Calculated properties

When the RuSiSe(010) surface in #31 is calculated with DFT-r2SCAN, the surface energy γ is 1.21 J m⁻².